Calculated properties

KInGaAlS4 (C2/c, No. 15)
functional: HSEsol
volume: 24.3 Å³ per atom

Sr2CdSb2 (Cmc21, No. 36)
functional: r2SCAN+rVV10
volume: 33.4 Å³ per atom

Ca2AlSiAs (P63/mmc, No. 194)
functional: DFT-HSE06
volume: 24.7 Å³ per atom

LiBa2Zr(PO4)3 (P63)
functional: DFT-r2SCAN
volume: 14.4 Å³ per atom

NaPrFeAlO6 (P21/m, No. 11)
functional: r2SCANh
volume: 10.2 Å³ per atom

Sb2SeS2 (R3m, No. 160)
functional: r2SCAN+rVV10
volume: 25.2 Å³ per atom

LaLu3Pd2 (P4/mmm, No. 123)
functional: DFT-r2SCAN
volume: 24.6 Å³ per atom

beryllium imide (P4/nmm, No. 129)
functional: vdW-DF-cx
volume: 7.2 Å³ per atom